Calculated properties

Formula	Case	Theory	Remark	E_rel (refs. bulk P63mc WZ and free H₂O, 0 K) [meV per cation]	Bulk energy of the source polymorph relative to wurtzite (P63mc) [meV per cation]
isolated AlN(110) slab of 10 cation planes built from the B1 (Fm-3m) phase	2×2 surface unit cell, area 46 Å², H₂O adsorbed on both sides, 5 on each	r²SCAN on r²SCAN+rVV10 geometries	not checked against measurements	-66.5	331.0